Calculated properties

NiHfF<sub>7</sub> [P2<sub>1</sub>]; r2SCAN+rVV10; formation energy from the elements -3.11 eV atom⁻¹
Sn<sub>3</sub>GeO<sub>8</sub> [Cmmm], (010) facet; r²SCAN; surface energy σ 1.26 J/m2